Calculated properties

compound & system & theory & remark & reaction energy of the conversion [eV] \\
\hline
uncovered (110) surface of TiO$_2$ in the rutile structure & reaction Ti* + 2 Zn(CH3)2(g) → [2 Zn in Ti's place]* + Ti(CH3)4(g) at a top Ti atom (originally bonded to 5 O), simulation cell with a 1.15 nm² cross-section parallel to the surface & ωB97M-V//r2SCAN+rVV10 & not checked against measurements; sensitive to the slab's thickness & 3.27 \\